Calculated properties

Crystal  Symmetry  System  Method  Remark  Effective mass of electrons [m₀]
Li2Al2SiS6  Cc  -  DFT-PBEsol  -  0.41
lead zinc oxide (PbZn2O3)  Immm  -  DFT-PBEsol  -  0.92
GaAlSe2  P-6m2  -1% biaxial strain in the (0001) plane  PBEsol+D3(BJ)  -  0.56
sodium gallium sulfide (NaGaS2)  I-42d  -  TASK  -  0.57
YGaO3  Imma  -  hybrid DFT (HSE06)  -  0.44
Ca3MgZn2N2As2  Pm  -  DFT-PBEsol  doubtful  0.12
C6H6I2N2O  P-1  -  DFT (LDA)  doubtful  3.05
InBN2  R3m  -  AM05  -  0.18
rubidium sodium lithium phosphide (RbNa2Li3P2)  R-3m  -  hybrid DFT (HSE06)  -  0.20
γ-Mg2GeO4  -  pressure: 5 GPa  WC  -  0.32
cesium silver bromide (CsAgBr2)  P4/nmm  -  hybrid DFT (HSE06)  -  0.29
LiCd2GaS4  I-4  +1.5% biaxial strain in the (001) plane  mBEEF  -  0.26
AlSrGeH  P3m1  (10-10) biaxial strain, ε_∥ = +2%, ε_⊥ = 0  MS2  -  0.26
CsICl6  R-3  -  mBJ  doubtful  2.04
RhC6N6H3  P-31m  (0001) biaxial strain, ε_∥ = +2.4%, ε_⊥ = 0  hybrid DFT (HSE06)  -  2.11
K4NaLiB2P4  Cm  at 1 GPa  DFT (r2SCAN)  -  0.94
Au2AsPSe8  P-4  -  TM  doubtful: it relaxed to a cell whose proportions differ from the given one's by over 8%  0.94
In2GaBNP3  P1  -2% biaxial strain in the (010) plane  DFT (r2SCAN)  -  0.18
lithium bismuth oxide (Li5BiO5)  C2/m  -  mBJ  -  0.76
C22H12N2O2S  P-1  pressure: 1 GPa  rVV10  doubtful  4.35
Sr3Sc2O6  I4/mmm  +4.5% shear strain between [100] and [001]  DFT (r2SCAN)  -  1.32
triclinic tetrathiafulvalene (C6H4S4)  -  pressure: 1 GPa  PBEsol+D3(BJ)  doubtful  2.76
Sn4AtI7  Cm  with the lattice vectors of Pb4AtI7  HSE12  -  0.33
potassium silver gold arsenide (K3Ag2AuAs2)  C2/m  under biaxial strain of +1.2% in the (001) plane  DFT (r2SCAN)  -  0.29